Within DFT-r2SCAN, a regular Si-Si bond with added H and OH near the interface of SiO2 on Si0.5Ge0.5(001) strained to Si (1.6 Å into the Si0.5Ge0.5 from interface 1) (remark: one site in one model; one charge is only metastable; a lower structure may be missing; its rebonding leaves an atom further out short of a bond; its depth differs with its charge; the same calculation in HSE06 missed its lab check) is found to have an ε(+2/+1) − E_VBM, Si₀.₅Ge₀.₅ of -0.67 eV and an ε(+1/0) − E_VBM, Si₀.₅Ge₀.₅ of -0.85 eV. O_i in a-In-Zn-O (In:Zn = 1:3) was studied in DFT-HSE06 (remark: a learned potential made the glass; not checked against measurements; it may sooner change its charge at some sites; a lower hop is often missed), where its standard deviation over sites of the lowest single-hop barrier (charge -2, the spare oxide ion moves on) equals 0.29 eV. A Ti atom (in Cl3Ti; bonded to 3 Cl, and to As of the surface) of the adsorbed product of the step TiCl4 → TiCl3* + Cl* on bare GaAs(110) (coverage 0.74 per nm²) was studied in r²SCAN ΔSCF on r²SCAN+rVV10 geometries (remark: its lab check passed, but had no case like this; its calibration, in a metal, may not carry over; the product may have lower forms; less sure, as electrons probably drifted into a level that the hole pulls down; less sure for a transition metal in a compound), where its Ti 2p3/2 core ionization energy (relative to the vacuum level of the surface with no adsorbate, calibrated using one experimental peak) equals 461.42 eV. Within r²SCAN ΔSCF, an Al–vacancy defect pair (Al_Si–v_C) in 4H-SiC (4H polytype, charge -1, on the C site with 4 Si at 1.88 to 1.90 Å and the Si site with 4 C at 1.88 to 1.89 Å, atom: Al with 3 C at 1.97 to 2.04 Å, part of the defect) (remark: such values missed their lab check, which had only other elements; the ground state's spin is unsure) is found to have an Al 2p XPS chemical shift vs. Al on the Si site (q = -1) of 0.64 eV, an initial-state contribution to the Al 2p core-level shift relative to substitutional Al on the Si site in charge state -1 of 0.96 eV and a final-state component of the Al 2p CLS (vs. Al_Si with q = -1) of -0.32 eV. CH₃CH(CH₃)NH* → CH₃CH(CH₃)N* + H* on Co/Si-terminated CoSi₂(110) was studied in r²SCAN+rVV10//rev-vdW-DF2 (remark: not checked against measurements), where its reaction energy at infinite separation of the adsorbed species equals 0.03 eV. A S–vacancy defect pair (S_As–v_Ga) in CuAu-type GaInAs₂ (In and Ga in alternate (001) planes (the real alloy is mostly random), charge -2, Cs symmetry, local vibrational mode: the highest of 2, mainly a stretch of Ga-S) was studied in DFT-r2SCAN, where its harmonic wavenumber equals 288 cm-1, its harmonic vibrational frequency (64-site supercell, single k-point) equals 291 cm-1 and its harmonic wavenumber ω for the ³⁴S-labeled defect (³⁴S replacing its own ³²S) equals 282 cm-1. gaseous Co(MeCp)H (name: hydrido(methylcyclopentadienyl)cobalt) was studied in CCSD(T)//ωB97X-D3(BJ) (remark: not checked against measurements), where its vertical ionization potential equals 8.23 eV, its adiabatic IE with rearrangement upon ionization equals 7.35 eV, its vertical electron affinity EA_v equals 0.93 eV, its AEA equals 1.11 eV and its anion vertical detachment energy equals 1.13 eV. The reaction Ti(OiPr)4 → Ti(OiPr)3* + OiPr* (dissociative adsorption) on bare α-Al2O3(0001) (1.37 nm² cell) was studied in HSE06-D3(BJ)//r²SCAN+rVV10 (remark: not checked against measurements), where its E_ads before reaction (negative = bound) equals -5.64 eV, its product energy relative to the isolated reactants equals -5.95 eV and its energy of reaction from the separated reactants to the product, minimized over the sites tried equals -6.06 eV. Within HSE06 on r²SCAN+rVV10 geometries, a freestanding (011)-oriented ZrO₂ thin film 8 cation layers thick, cut from the ferroelectric orthorhombic Pca2_1 phase (polar axis [001], NH occupying surface O sites at a coverage of 1 per 38 Å² on each face) (remark: this method missed its lab check; it may have no barrier to the lower form; sensitive to the arrangement of H; only metastable; the k-mesh can miss a band edge) is found to have an ionisation energy I from bulk Ev at the surface with positive bound charge of 6.20 eV and a depth of the bulk valence band maximum below the vacuum level of the negative polar face of 7.37 eV. Within r²SCAN+rVV10, the etch step (*Ge)SiH2Cl + HF(g) → *GeH + SiH2ClF(g) (HF breaking the last Si-Ge back bond) on Ge(111):H (1 H per top Ge) (A_cell = 1.25 nm²) is found to have a change in outward dipole moment per cell from the initial surface to the transition state of -0.14 e Å, a q_Hirshfeld(reacting Ge, TS) of 0.00 e, a q_Hirshfeld(reacting Si, TS) of 0.30 e, a q_Hirshfeld(reacting F, TS) of -0.15 e, a q_Hirshfeld(reacting H, TS) of 0.04 e and a post-reaction outward dipole of the simulation cell minus that of the pre-reaction surface (any gas-phase product excluded) of 0.09 e Å. C on As's site next to Si on Al's site in zinc-blende AlAs (F-43m) (charge 0, C3v symmetry, local vibrational mode: the 2nd highest of 5 found about its light atoms, 2-fold degenerate) was studied in DFT-r2SCAN (remark: further local modes may be missing), where its harmonic wavenumber equals 557 cm-1, its harmonic vibrational frequency (64-site supercell, single k-point) equals 556 cm-1, its harmonic wavenumber for ²⁸Si → ³⁰Si isotopic substitution at the Si atom of the defect equals 556 cm-1 and its ω_harm (¹²C → ¹³C at the defect's C) equals 539 cm-1. antipolar orthorhombic (Pbca) Hf0.5Zr0.5O2 with Al on 9.38% of the cation sites and V on 9.38% of the cation sites (stress-free, one quasi-random Hf13Zr13Al3V3O64 cell) was studied in DFT-r2SCAN (remark: not checked against measurements), where its shortest cell edge in the pseudocubic setting equals 4.972 angstrom, its bpc (apc ≤ bpc ≤ cpc) equals 5.071 angstrom and its largest pseudocubic lattice parameter equals 5.202 angstrom. the reaction SiHOCH(CH3)2* → SiOCH(CH3)2* + H* on Si/Ti-terminated C54-TiSi2(131) (axes a < b < c) was studied in RPBE//rev-vdW-DF2, where its activation energy from the adsorbed reactant equals 0.61 eV. The band of the Si-O stretch of OH bonded to Hf and Si (mixed with the bend of OH bonded to Si; motion of the slab's own bonds; 2 modes per cell) at the reacting site after the step O-HfCl3* + H2 → O-HfHCl2* + HCl (earlier: HfCl4 binds at O-H and loses Cl as HCl) on Q³ α-cristobalite SiO₂(101) surface (4.9 SiOH nm⁻²) (1.6 nm² per periodic cell) was studied in rev-vdW-DF2 (remark: such values missed their lab check in r2SCAN+rVV10; the product may have lower forms; less sure, as it couples to atoms that were held), where its intensity-weighted ⟨ν̃_harm⟩ equals 825 cm-1. Within PBEsol ΔSCF on r²SCAN+rVV10 geometries, a C atom (bonded to 3 H and In; C-In 2.14 Å) of intact adsorbed InMe3 on AlN(0001) with 3/4 ML of F (1 ML = one per top-layer Al atom) (adsorbate coverage of 1.00 per nm²) (remark: not checked against measurements; the slab has an unscreened polarization field; partly dissociated, with a bond stretched by over 18%; at best metastable, as a reacted form is lower; a bond of the surface opens) is found to have a C 1s core-level shift relative to C bonded to 3 H and In in gas-phase InMe3 of 1.37 eV. Within LC-ωPBE-D3(BJ)/SMD//B3LYP-D4, aqueous Si-N bond scission in Si(NHSiH₃)₂F-NHSiH₃ (a cluster representing silicon nitride) by H₃PO₄ in the presence of H₃O⁺ (associative alternative to the most favorable pathway found, 1 M etchant as a preformed complex, 3 added explicit waters) (remark: this method missed its lab check; ωB97M-V's Si-N barriers are far below those from measured etch rates) is found to have a Gibbs free energy barrier at 25 °C (largest rise from the reactants or any preceding minimum) of 46.2 kJ/mol. Within DFT-PBEsol, (Sc, Mo)-codoped t-HfO₂ (P42/nmc) with dopants on 12.5% and 6.25% of cation sites, respectively (zero stress, one Hf₂₆Sc₄Mo₂O₆₄ special quasirandom structure (SQS)) (remark: not checked against measurements; the tetragonal cell is distorted, and is tetragonal only on average) is found to have a mean optical dielectric constant of 5.35. Ti_Ga point defect close to the interface of amorphous Al₂O₃ on amorphous InGa₃Zn₂O₈ (0.4 Å from interface 1 in a-InGa₃Zn₂O₈, coordinated by 4 O) was studied in DFT-HSE06 (remark: one site in one model; this method missed its lab check), where its isotropic HFCC (47Ti) of the atom with the largest spin population, charge state 0 equals -47.4 MHz. substitutionally S-doped InAlP₂ (P-4m2, 6.25% of P sites, 1.4×10²¹ cm⁻³) (neutral dopants arranged periodically in an ordered alloy, fixed undoped r2SCAN cell, without spin-orbit interaction) was studied in HSE06 on r²SCAN geometries (remark: not checked against measurements), where its cell volume times rms matrix element of the dopant potential between conduction states separated by 1.11 Å⁻¹ and lying 0.14 eV from the band edge equals 64 eV Å³. Within transition-state theory on r²SCAN+rVV10, a single adatom of Cu at a step of type A (square microfacet) on Os(0001) (remark: this method missed its lab check on barriers) is found to have a terrace hopping rate per path at 25 °C of 3.9e+09 s⁻¹, a terrace hopping rate per path at 100 °C of 1.4e+10 s⁻¹ and a terrace hopping rate per path at 250 °C of 6.1e+10 s⁻¹. A surface Ta atom (bonded to 5 N, and to C of the adsorbate; 0.6 Å below the adsorbate-free surface's top heavy atom) beside intact adsorbed AlMe2Cl on adsorbate-free cubic-phase TaN(100) with structural distortion (adsorbate coverage of 0.65 per nm²) was studied in RPBE ΔSCF on r²SCAN+rVV10 geometries (remark: its lab check passed, but had no case like this; the thin slab distorts; the surface is metastable, as it has a lower form; the slab is probably too thin, so it may be 0.4 eV off; its calibration, in a metal, may not carry over), where its EB(Ta 4f7/2) (EF = 0, calibrated to one experimental line) equals 23.74 eV. Within DFT-PBEsol, an atomic Br adsorbate on the (100)-oriented surface of Cu (Fm3̄m) (unreconstructed vicinal (9 1̄ 1) surface, steps along [011], terrace width 11.4 Å, one Br per 7.6 Å of step length, Br at a mid-terrace site coordinated to 4 terrace Cu) is found to have a height relative to the unrelaxed terrace of 1.77 angstrom and a shortest Br-Cu interatomic distance of 2.53 angstrom. the aqueous cleavage of the Si-Ge bond of SiH2-Ge on an edge of a ten-atom cage cut from silicon and capped with H, as on a (100) face, with Si elsewhere (a cluster model of SiGe) by water (alt. to lowest path found, associative mechanism, pure H₂O, 3 additional explicit H₂O) was studied in ωB97M-V/C-PCM//B3LYP-D4 (remark: this method missed its lab check; rough, as a constrained structure stands in for a saddle; a structure keeps a stray imaginary mode; ωB97M-V's barriers for Ge and SiGe are far above those from measured etch rates), where its Gibbs free energy barrier at 25 °C (largest rise from the reactants or any preceding minimum) equals 119.9 kJ/mol. The recoil ejection of O from the surface of bare tetragonal SrTiO3(001), SrO-ended (kick along the outward normal to the O atom, which has 1 O-Ti and 4 O-Sr bonds to the surface and is outermost, 1.21 nm² cell at 0 K, one trajectory after a recoil of 10.05 eV) was studied in r²SCAN molecular dynamics (remark: the fragment may still share charge with the slab where its flight was stopped), where its magnetic moment from the spin density inside the O's atomic spheres at a simulation time of 4.98 fs equals 0.00 μB, its magnetic moment from the spin density inside the O's atomic spheres at a simulation time of 10.36 fs equals 0.00 μB, its magnetic moment from the spin density inside the O's atomic spheres at a simulation time of 15.29 fs equals 0.00 μB, its magnetic moment from the spin density inside the O's atomic spheres at a simulation time of 21.96 fs equals 0.57 μB, its magnetic moment from the spin density inside the O's atomic spheres at a simulation time of 29.52 fs equals 0.82 μB and its magnetic moment from the spin density inside the O's atomic spheres at a simulation time of 36.47 fs equals 0.88 μB.